Simulation summary

| crystal | case | method | remark | result |
|---|---|---|---|---|
| interstitial H near the interface of amorphous SiO2 on β-Ga2O3(-201) | 1.6 Å into the amorphous SiO2 from interface 2, bonded to 1 O at charge +1, bonded to 1 Ga at charge -1 | HISS | one site in one model; a metastable level in HSE06; the H stays a proton, with its electrons on the stack's own atoms; the same calculation in HSE06 missed its lab check | ε(0/-1) − E$_{VBM}$(β-Ga$_2$O$_3$) 2.55 eV |
| N-decorated V_O near the interface between amorphous Al$_2$O$_3$ and the ($\bar{2}$01) face of β-Ga$_2$O$_3$ | 1.1 Å into the amorphous Al2O3 from interface 1 | TASK | one site in one model; one charge is only metastable; the glass itself may hold the carrier; the same calculation in HSE06 missed its lab check | ε(+3/+2) − E$_{VBM}$(β-Ga$_2$O$_3$) -0.15 eV; ε(+1/0) − E$_{VBM}$(β-Ga$_2$O$_3$) 0.62 eV |